When Cs2InYBr6 (Fm-3m) (on the lattice of Cs2NaYBr6) is calculated with r²SCAN+SOC, the computed band-gap energy is 2.38 eV.